Computed values

NiPtBi2 (space group P-3m1), (11-20) surface, 10.7 Å film by DFT-r2SCAN => electronic DOS in a window of about ±0.2 eV centered on the Fermi energy 0.545 states/eV per atom